Computed values

According to RPBE//rev-vdW-DF2, the step in which adsorbed Al(CH₃)₂Cl and adsorbed RhCl(PF₃)₂ react to give adsorbed Al(CH₃)₂Cl₂ and adsorbed Rh(PF₃)₂ on Al/Rh-terminated RhAl(110) (remark: this method puts whole depositions too far uphill) has a reaction energy relative to isolated adsorbed species, without coadsorbate interactions of -0.66 eV.
According to r²SCAN, interstitial Ga in amorphous SiBCN containing 8% H (in the +3 charge state, mean over the most stable site of each cell) (remark: this method missed its lab check; the glass is a bond-switching model; the guest binds to a flaw of the glass in some cells) has a shortest Ga–X distance (X = any atom) of 2.03 Å.
According to rev-vdW-DF2, Hf(N(CH3)2)3Cp(NH) adsorbed on Hf/N-terminated HfN(100) has a net QTAIM charge on the adsorbate of -1.49 e, a ΔΦ (after minus before adsorption) at one adsorbate per 1.54 nm² of -0.10 eV and a maximum harmonic vibrational wavenumber of the adsorbate of 3415 1/cm.
According to harmonic transition-state theory on RPBE//rev-vdW-DF2, the reaction Mo(NH2)Cl* → Mo(NH)Cl* + H* on Mo/N-terminated β-Mo2N(001) (remark: the program warned about an electronic state) has a log10 k_fwd (s⁻¹) at 200 °C of 1.8, a log10 k_fwd (s⁻¹) at 300 °C of 3.8 and a log10 k_fwd (s⁻¹) at 400 °C of 5.3.
According to PBEsol, Ta incorporated on the Mo sublattice (Ta_Mo) in Mo1 Si2 [I4/mmm] (remark: not checked against measurements) has a formation energy relative to the most stable Ta site in the extreme Mo-rich limit, where a native defect has zero formation energy of 1.59 eV, a formation energy relative to the most stable Ta site in the extreme Si-rich limit, where a native defect has zero formation energy of 0.00 eV and a ΔEf relative to the most stable Ta site (midpoint chemical potentials) of 0.00 eV.
According to HSE06-D3(BJ)//r2SCAN+rVV10, an inhibitor layer of butylamine (bound by BuNH2 + OH* → C4H10N* + H2O) on amorphous Al₂O₃ with 7.2×10¹⁴ OH/cm² (lateral cell area: 1.11 nm²) (remark: r2SCAN+rVV10 missed its lab check on layers' densities and losses; one patch of a glass that a learned potential made; some protons have moved; the full layer is unfavourable at 200 °C and 100 Pa; the slab has a lower form) has a saturation coverage θ_sat (filled until no sites remain or further molecules gain over 0.5 eV less than the first) of 3.6 molecules per nm².
According to rev-vdW-DF2, the activated complex for oxygen diffusion into the (110) face of niobium (1.6 × 10¹⁴ O atoms/cm², between the preferred adsorption site and the preferred site up to 2.15 Å below the surface) has a height of O relative to the top atomic plane of the clean surface of -0.41 Å, a shortest d(O–Nb) of 2.01 Å and a Bader effective charge of O of -1.28 e.
According to r2SCAN ΔSCF, an O atom (bonded to 3 Hf at 2.06 to 2.22 Å; 3.0 Å from the defect's centre; 3.2 Å into the monoclinic HfO2(001) from the electrode's outer plane) at interstitial O (2.1 Å into the monoclinic HfO2(001) from the electrode's outer plane) in a stack of monoclinic HfO₂(001) film with Ti₃AlC(001) top and bottom electrodes (remark: atoms' shifts narrowly missed their lab check; one small model of the interface; includes a wider rearrangement of the stack; the stack's own moments are left out; the shift's zero is unsure by a few tenths of an eV) has an O 1s core-level shift relative to the mean binding energy 3 to 5.5 Å from the metal in defect-free monoclinic HfO₂(001) of -0.44 eV.